DFT results

We ran DFT-r2SCAN on a single N atom inserted into amorphous Ta36Si14N50 (mean of per-cell values, equilibrium occupation probability of 0.5 for the minimum-energy site, ideal gaseous N2) (remark: not checked against measurements; the glass itself settled at a site, which makes this unsure; a cell of the glass isn't fully settled; a learned potential made the glass) and found that its log10 of the gas pressure in bar at 25 °C is -51.3, its log10 of the gas pressure in bar at 100 °C is -39.1 and its log10 of the gas pressure in bar at 400 °C is -17.5. We ran DFT-r2SCAN on a single O atom inserted into amorphous Ta50N32O18 (mean over cells, most stable site half filled in equilibrium with ideal triplet O2 gas) (remark: not checked against measurements; a learned potential made the glass) and found that its log10 of the gas pressure in bar at 25 °C is -134.7, its log10 of the gas pressure in bar at 100 °C is -105.7 and its log10 of the gas pressure in bar at 400 °C is -54.4. When a single O atom inserted into amorphous Ti42Si8N50 (mean over cells, most stable site half filled in equilibrium with ideal triplet O2 gas) is calculated with DFT-r2SCAN (remark: not checked against measurements; a learned potential made the glass), the log10 of the gas pressure in bar at 25 °C is -150.8, the log10 of the gas pressure in bar at 100 °C is -118.6 and the log10 of the gas pressure in bar at 400 °C is -61.6. We ran RPBE on rescaled r2SCAN geometries on a single O atom inserted into amorphous Ta4N5 (mean over cells, most stable site half filled in equilibrium with ideal triplet O2 gas) (remark: not checked against measurements; a most stable site has a host atom moved to another place, and a lower one may have been missed; a learned potential made the glass) and found that its log10 of the gas pressure in bar at 25 °C is -114.0, its log10 of the gas pressure in bar at 100 °C is -89.2 and its log10 of the gas pressure in bar at 400 °C is -45.3. We ran RPBE on rescaled r2SCAN geometries on an extra F atom in amorphous TiN (mean over cells, most stable site half filled in equilibrium with ideal F2 gas) (remark: not checked against measurements; a cell of the glass isn't fully settled; a most stable site has a host atom moved to another place, and a lower one may have been missed; a learned potential made the glass) and found that its log10 of the gas pressure in bar at 25 °C is -119.9, its log10 of the gas pressure in bar at 100 °C is -94.1 and its log10 of the gas pressure in bar at 400 °C is -48.6. We ran DFT-r2SCAN on a single H atom inserted into amorphous TiSi (mean of per-cell values, equilibrium occupation probability of 0.5 for the minimum-energy site, ideal gaseous H2) (remark: not checked against measurements; a learned potential made the glass) and found that its log10 of the gas pressure in bar at 25 °C is -8.5, its log10 of the gas pressure in bar at 100 °C is -5.4 and its log10 of the gas pressure in bar at 400 °C is 0.2. When an extra H atom in amorphous Ti35Si22N43 (mean over cells, most stable site half filled in equilibrium with ideal H2 gas) is calculated with DFT-r2SCAN (remark: not checked against measurements; a learned potential made the glass), the log10 of the gas pressure in bar at 25 °C is -5.3, the log10 of the gas pressure in bar at 100 °C is -2.9 and the log10 of the gas pressure in bar at 400 °C is 1.5. When a single O atom inserted into amorphous Ti37Al27C36 (mean over cells, most stable site half filled in equilibrium with ideal triplet O2 gas) is calculated with RPBE on rescaled r2SCAN geometries (remark: not checked against measurements; the glass itself settled at a site, which makes this unsure; a site's energy may be too low, if the glass itself settled; a most stable site has a host atom moved to another place, and a lower one may have been missed; a learned potential made the glass), the log10 of the gas pressure in bar at 25 °C is -125.5, the log10 of the gas pressure in bar at 100 °C is -98.4 and the log10 of the gas pressure in bar at 400 °C is -50.4. We ran PBEsol on rescaled r2SCAN geometries on a single N atom inserted into amorphous Ti37Al27C36 (mean of per-cell values, equilibrium occupation probability of 0.5 for the minimum-energy site, ideal gaseous N2) (remark: not checked against measurements; the glass itself settled at a site, which makes this unsure; a learned potential made the glass) and found that its log10 of the gas pressure in bar at 25 °C is -67.3, its log10 of the gas pressure in bar at 100 °C is -51.9 and its log10 of the gas pressure in bar at 400 °C is -24.9. We ran PBEsol on rescaled r2SCAN geometries on a single H atom inserted into amorphous Ti35Al15N50 (mean of per-cell values, equilibrium occupation probability of 0.5 for the minimum-energy site, ideal gaseous H2) (remark: not checked against measurements; a learned potential made the glass) and found that its log10 of the gas pressure in bar at 25 °C is -15.0, its log10 of the gas pressure in bar at 100 °C is -10.6 and its log10 of the gas pressure in bar at 400 °C is -2.7. We ran DFT-r2SCAN on an extra O atom in amorphous W2C (mean over cells, most stable site half filled in equilibrium with ideal triplet O2 gas) (remark: not checked against measurements; a learned potential made the glass) and found that its log10 of the gas pressure in bar at 25 °C is -64.0, its log10 of the gas pressure in bar at 100 °C is -49.1 and its log10 of the gas pressure in bar at 400 °C is -23.0. When an extra O atom in amorphous Ti35Al15N50 (mean over cells, most stable site half filled in equilibrium with ideal triplet O2 gas) is calculated with PBEsol on rescaled r2SCAN geometries (remark: not checked against measurements; a most stable site has a host atom moved to another place, and a lower one may have been missed; a learned potential made the glass), the log10 of the gas pressure in bar at 25 °C is -156.4, the log10 of the gas pressure in bar at 100 °C is -123.0 and the log10 of the gas pressure in bar at 400 °C is -64.0. When an extra H atom in amorphous Pd78Cu6Si16 (mean over cells, most stable site half filled in equilibrium with ideal H2 gas) is calculated with PBEsol on rescaled r2SCAN geometries (remark: the same calculation in r2SCAN missed its lab check on diffusion barriers; leaves out a cell whose lowest site has an imaginary mode; a learned potential made the glass), the log10 of the gas pressure in bar at 25 °C is -9.4, the log10 of the gas pressure in bar at 100 °C is -6.2 and the log10 of the gas pressure in bar at 400 °C is -0.5. When an extra O atom in amorphous Ta75Si25 (mean over cells, most stable site half filled in equilibrium with ideal triplet O2 gas) is calculated with RPBE on rescaled r2SCAN geometries (remark: not checked against measurements; the glass itself settled at a site, which makes this unsure; a learned potential made the glass), the log10 of the gas pressure in bar at 25 °C is -101.9, the log10 of the gas pressure in bar at 100 °C is -79.4 and the log10 of the gas pressure in bar at 400 °C is -39.8. When an extra H atom in amorphous Mo2C (mean over cells, most stable site half filled in equilibrium with ideal H2 gas) is calculated with PBEsol on rescaled r2SCAN geometries (remark: not checked against measurements; a learned potential made the glass), the log10 of the gas pressure in bar at 25 °C is -3.3, the log10 of the gas pressure in bar at 100 °C is -1.3 and the log10 of the gas pressure in bar at 400 °C is 2.4. When a single O atom inserted into amorphous Mo2C (mean over cells, most stable site half filled in equilibrium with ideal triplet O2 gas) is calculated with DFT-r2SCAN (remark: not checked against measurements; a learned potential made the glass), the log10 of the gas pressure in bar at 25 °C is -76.3, the log10 of the gas pressure in bar at 100 °C is -59.0 and the log10 of the gas pressure in bar at 400 °C is -28.4.